DFT results

r2SCAN with spin-orbit coupling run on tetragonal Li₃LuBi₂ (I4̄2d) finished: overall proportion of CBM spin polarization along one axis from r2SCAN = 50 %, ΔE_valley (VBM, r2SCAN) = 0.000 meV